formula; symmetry; functional; result
AlZn3La2; Fmmm, no. 69; r2SCAN; formation energy per atom -0.41 eV/atom
Mn3CaO5; P21/m, no. 11; r²SCAN+U; "G 64.9 GPa; tensile modulus 168 GPa; Poisson ratio (ν) 0.29; calculated density 4.78 g/cm3; bulk modulus under hydrostatic loading 132 GPa; Ranganathan–Ostoja-Starzewski anisotropy index 0.32"
PuRb2Si3O9; P63/m, no. 176; r2SCAN; local magnetic moment on Pu 3.56 Bohr magnetons
Co2Ra2FrF9; R3m, no. 160; r²SCAN+U; "density-of-states mass of conduction electrons 22 m0; Nc at 300 K 2.6e+21 cm⁻³; energy of the next same-spin conduction band above the lowest conduction band 0.87 eV; exchange splitting between the conduction band minima of the two spin channels 0.02 eV; hole density-of-states effective mass 28 m0; effective density of states in the valence band at 300 K 3.8e+21 cm⁻³"